Calculated properties

dielectric-dependent r²SCAN hybrid on r²SCAN geometries predicts that N on C's site at the Si core of the basal 90° Shockley partial in SiC in P63mc (4H polytype, Burgers vector 1/3⟨1-100⟩, line along ⟨11-20⟩, glide plane (0001), core structure: glide set, with the double-period reconstruction, one defect per 12.3 Å of line) (remark: the same calculation in r2SCAN missed its lab check in Si) has a binding energy to the dislocation (positive if they attract, charge +1) of 0.37 eV.
HSE06 on r²SCAN geometries gives As_N at an (a+c)-type threading mixed dislocation in gallium nitride in P63mc, #186 (Burgers vector 1/3⟨11-23⟩, line along [0001], glide plane (1-100), lowest core structure found, one defect per 10.4 Å of line) (remark: the same calculation in r2SCAN missed its lab check in Si; the core shifts or is rebuilt, so it depends on the defects' spacing; may not be converged with the cell's size) a binding energy to the dislocation (positive if they attract, charge 0) of 4.05 eV and a binding energy to the dislocation (positive if they attract, charge +1) of 5.02 eV.